We ran DFT (r2SCAN) on Al2Si2Sr in P-3m1, no. 164 and found that its resistivity times mean free path along worst axis is 315 ×10⁻¹⁶ Ω m².
When ordered Cs0.25Na0.75SrCl3 in Im-3, no. 204 is calculated with r2SCAN+rVV10, the electrons per atom (filled shells, Cs 5p) is 6.0, the band centre from the valence band top (filled shells, Cs 5p) is -5.75 eV, the electrons per atom (filled shells, Cl 3p) is 5.8 and the band centre from the valence band top (filled shells, Cl 3p) is -0.77 eV.
When Cu2Pd9Te in P4/mmm, no. 123 is calculated with DFT (r2SCAN), the resistivity times mean free path along worst axis is 12.4 ×10⁻¹⁶ Ω m² and the spin polarisation of current is 10 %.
We ran DFT (r2SCAN) on GaInS5Sr2 in Cmc21, no. 36 and found that its distance to the next valence band is 0.00 eV.